{"compound": "Ru/o-ZrO2/Ru stack in short circuit ((111)-oriented Pca2_1 film, (0001)-oriented metal)", "system": "6 cation planes thick, hcp Ru strained to fit the film, abrupt single-domain model, polarization counted from cubic fluorite, with 1/2 O added and 1/2 H added for each outermost cation at its top interface, polarized toward the top interface", "method": "r²SCAN+rVV10", "remark": "not checked against measurements", "out-of-plane electric field in the film (negative if it opposes the polarization) [MV/cm]": 4.1}
{"compound": "single C atom on a pristine freestanding h-BN monolayer", "method": "r²SCAN+rVV10", "remark": "r2SCAN+rVV10 missed the one such barrier measured; bonds of the sheet break open", "energy relative to the free atom (at the transition state for passing through) [eV]": 0.89}
{"compound": "reaction Cu(acac)* → Cu* + acac* on Al/Cu-terminated η2-CuAl(001) (axes b < c < a)", "system": "acac: acetylacetonate", "method": "r²SCAN+rVV10//rev-vdW-DF2", "remark": "the same calculation in rev-vdW-DF2 missed its lab check", "activation barrier from the adsorbed reactant [eV]": 0.72}
{"compound": "Ti substituting for Si at the coincidence interface of tetragonal MoSi2(110) with Ta-terminated WC-type TaN(0001)", "system": "one solute atom per 0.71 nm², matched at 4:9 surface cells, rotated by 0.1°, TaN strained by 2.8% and 2.5%", "method": "DFT-r2SCAN", "remark": "this method missed its lab check; an idealized interface, with no sites tried inside the TaN; the host has moments that may be an artifact; the conductor would break within itself first", "Rice-Wang change in the work of separation per solute atom (negative if embrittling) (solute on the MoSi2 fracture surface) [eV]": -0.41, "change in the work of separation per area (solute on the MoSi2 fracture surface) [J/m²]": -0.09}
{"compound": "gaseous As(NMe2)2", "system": "name: bis(dimethylamido)arsenic", "method": "binary-encounter-Bethe (BEB) theory on G0W0 levels//ωB97X-D3(BJ)", "remark": "not checked against measurements", "total electron-impact ionization cross section at 8 eV [Å²]": 0.279, "total electron-impact ionization cross section at 10 eV [Å²]": 1.05, "total electron-impact ionization cross section at 12 eV [Å²]": 2.13, "total electron-impact ionization cross section at 15 eV [Å²]": 4.30, "total electron-impact ionization cross section at 20 eV [Å²]": 9.06, "total electron-impact ionization cross section at 30 eV [Å²]": 15.8}
{"compound": "ordered Hf0.5Zr0.5O2", "space_group": "Pc, #7", "system": "N dopant on an O site neighboring a Sr dopant on a Hf site (N_O–Sr_Hf), an ordered alloy, in its lowest form at each charge", "method": "DFT-HSE06", "remark": "not checked against measurements", "change in formation energy at a hydrostatic volume change of -1.5% (charge +1, Fermi level at the valence band top) [meV]": 297, "change in formation energy at a hydrostatic volume change of +1.5% (charge +1, Fermi level at the valence band top) [meV]": -298, "change in formation energy at -2% biaxial strain in the (001) plane (charge +1, Fermi level at the valence band top) [meV]": 329, "change in formation energy at +2% biaxial strain in the (001) plane (charge +1, Fermi level at the valence band top) [meV]": -370, "change in formation energy at -1% strain under uniaxial stress along [100] (charge +1, Fermi level at the valence band top) [meV]": 97, "change in formation energy at +1% strain under uniaxial stress along [100] (charge +1, Fermi level at the valence band top) [meV]": -98}
{"compound": "a rearranged form of amorphous Si3N4 with F and NH, after adsorbing 3.4 HF per nm²", "system": "1.16 nm² cell", "method": "r²SCAN+rVV10", "remark": "a rebuilt layer, which a real surface needn't reach; one patch of a glass that a learned potential made", "highest occupied level of the slab's upper half (relative to vacuum) [eV]": -6.42, "lowest unoccupied level of the slab's upper half (relative to vacuum) [eV]": -1.44}
{"compound": "amorphous Ga-Zn oxide (Ga:Zn = 2:1)", "system": "O atom (neighbours Ga at 1.84 Å (which has 4 O), Ga at 1.95 Å (3 O), Zn at 2.03 Å (4 O), Zn at 2.38 Å (5 O); 3.26 Å from the defect) at an O vacancy (charge 0; the missing O was bonded to 2 Ga and 1 Zn; nearest metals Ga at 1.5 Å, Ga at 1.5 Å, Zn at 2.3 Å, Ga at 2.9 Å and Ga at 3.3 Å)", "method": "LAK on r²SCAN geometries", "remark": "such values missed their lab check; a learned potential made the glass", "quadrupole coupling C_Q of ¹⁷O [MHz]": -3.46, "field-gradient asymmetry η": 0.80}
{"compound": "Si dangling bond with one Ge, one O and one Si neighbour near the interface of HfO2/SiO2 on (001)-oriented Si0.5Ge0.5 strained to Si", "system": "0.7 Å into the Si0.5Ge0.5 from interface 1, the upper (001) face of Si0.5Ge0.5 against SiO2, total charge 0, reaction: Si• + NH3 → Si-NH2 + H", "method": "DFT-HSE06", "remark": "one path at one site in one model; the released atom ends up bonded, not free; not checked against measurements", "energy of the final state relative to the neutral dangling bond alone and NH3 in the gas [eV]": -0.31}
{"compound": "zinc-blende Si0.5Ge0.5", "system": "P dopant on a Ge site neighboring a Si vacancy defect (P_Ge–Vac_Si), an ordered alloy, net spin 1 μB at charge 0 and 2 μB at charge -1", "method": "DFT-r2SCAN", "remark": "the spin is unsure; such energies were too low in their lab check", "vertical emission energy if radiative (electron capture at charge 0) [eV]": 0.38, "vertical photoionization energy (electron release from charge -1) [eV]": 0.56, "vertical emission energy if radiative (hole capture at charge -1) [eV]": 0.22, "vertical photoionization energy (hole release from charge 0) [eV]": 0.39}
{"compound": "GaP", "space_group": "F-43m, #216", "system": "lattice Ga atom given an initial recoil energy, bonded to 4 P, 144-atom cell at 0 K, kicked about 3° off [110], 38° from pointing at a bonded neighbour, on a line that passes 0.2 Å from the Ga atom 3.9 Å ahead, one trajectory after a recoil of 14.3 eV", "method": "PBEsol on r²SCAN geometries", "remark": "not checked against measurements", "energy stored in the relaxed damage [eV]": 5.57}
{"compound": "hydrogen-passivated Si(100)-2×1 surface with one hydrogen atom on each dimer atom", "system": "etch step Br2(g) → Br (held as an anion, near the surface but with no covalent bond to it) + Br (on a further Si and its neighbour Si), with the surface's Si-Si parted (the first reaction of Br2 near the Si-Si dimer bond of (*Si)2(*SiH)SiBr), 1.18 nm² cell", "method": "transition-state theory on r²SCAN+rVV10", "remark": "this method missed its lab check on barriers; another bond may react more easily", "log10 of the rate of crossing the barrier in s⁻¹ (from the gas at 1 Torr, per free site, 25 °C)": 1.7, "log10 of the rate of crossing the barrier in s⁻¹ (from the gas at 1 Torr, per free site, 250 °C)": 1.9, "log10 of the rate of crossing the barrier in s⁻¹ (from the gas at 1 Torr, per free site, 600 °C)": 2.1, "log10 of the rate constant of crossing the barrier in s⁻¹ (from the adsorbed state, 25 °C)": 6.3, "log10 of the rate constant of crossing the barrier in s⁻¹ (from the adsorbed state, 250 °C)": 8.9, "log10 of the rate constant of crossing the barrier in s⁻¹ (from the adsorbed state, 600 °C)": 10.3}
{"compound": "SiO2 on Si0.75Ge0.25(001) strained to Si", "system": "Si dangling bond (backed by two Si and one Ge, a centre of the Pb family) near the interface, 0.9 Å into the Si0.75Ge0.25 from interface 1, total charge +1, reaction: Si-H → bare Si + H on a nearby anion", "method": "HISS", "remark": "one path at one site in one model; the same calculation in HSE06 missed its lab check", "energy of the final state relative to the neutral passivated site alone and a hole at the valence edge of Si0.75Ge0.25 [eV]": 1.83}
{"compound": "a-InGaZnO (In:Ga:Zn = 3:1:1)", "system": "14 O atoms (those within 4 Å of the defect) at an O vacancy holding one H (charge -1; as H on metal; the missing O was bonded to 2 In and 1 Ga; nearest metals In at 2.0 Å, Ga at 2.2 Å, In at 2.3 Å, In at 3.4 Å and Ga at 3.6 Å)", "method": "DFT-r2SCAN", "remark": "not checked against measurements; a learned potential made the glass; metals trap two of the electrons, and in HSE06 such forms are almost never as stable as charge +1; without the cell's charged background, about 0.2 eV higher per unit of positive charge", "mean initial-state O 1s binding-energy shift (relative to the same atoms without the defect) [eV]": -0.02}
{"compound": "gas-phase reaction AlMeCl2(AsH3) → AlMeCl2 + AsH3", "method": "a collision-limit estimate on ωB97M(2)//PBE0-D3(BJ)", "remark": "not checked against measurements", "log10 of an upper bound on the high-pressure rate constant in s⁻¹ (200 °C)": 12.4}
{"compound": "splitting of the Si–N linkage of Si(NH2)(OH)2-NHSiH3 (a molecular model of silicon nitride) by a pair of HF molecules in aqueous media", "system": "3 further explicit waters, etchant at 1 mol/L, its parts already together, associative path", "method": "ωB97M-V/SMD//B3LYP-D4", "remark": "this method missed its lab check; no saddle was found, so a constrained structure stands in for it", "electronic energy of the third transition state relative to the separated reactants (Si-N breaks) [kJ/mol]": -93.3}